1. H-passivated Si(110) with a single H bonded to every outermost Si atom, reaction Si3H8 → SiH(SiH3)2* + H* (opening one of the surface's Si-Si bonds), 1.25 nm² slab cell, gas phase at 10 Pa: transition-state theory on optB88-vdW//r2SCAN+rVV10 (remark: r2SCAN+rVV10 missed its lab check on sticking probabilities; the product can fall back, so it assumes a further step that takes 1 s; with estimated vibrations) log10 of the net rate per site in s⁻¹ at 150 °C, ignoring competing reactions -24.8, log10 of the net rate per site in s⁻¹ at 250 °C, ignoring competing reactions -20.2, log10 of the net rate per site in s⁻¹ at 350 °C, ignoring competing reactions -18.3, log10 of the net rate per site in s⁻¹ at 450 °C, ignoring competing reactions -17.6
2. clean Mo(110), reaction MoO2Cl2 → MoO2Cl* + Cl* at a full inhibitor layer of pyridine (bound by pyridine → C5H4N* + ½ H2; 4.6 per nm²), 1.54 nm² slab cell, gas phase at 10 Pa: transition-state theory on rev-vdW-DF2//r2SCAN+rVV10 (remark: not checked against measurements; the adsorbed precursor is ionized, so this holds only at about one per cell; with estimated vibrations) lg(k/s⁻¹) for the reaction starting from the adsorbed state, 400 °C 4.3